Computed values

Crystal, Theory, Remark, Result
3C-SiC(100) contacted by ScSb, r²SCAN with HSE06 band edges, this method failed its lab check, electron injection barrier 0.54 eV; hole injection barrier 1.68 eV
W(110) coating on baddeleyite-type ZrO₂(001), r²SCAN+rVV10 with HSE06 band edges, -, electron injection barrier 1.15 eV
tetragonal Zr₉S₂(001) deposited on tetragonal SnO₂(100), r²SCAN+rVV10, this method failed a lab check: work of separation, work of separation 4.73 J m⁻²
crystalline Zr3NbN4 on amorphous HfSiO4 with 7 O/nm² between them, DFT-r2SCAN, a learned potential made the glass, metal work function after separation from the dielectric 4.765 eV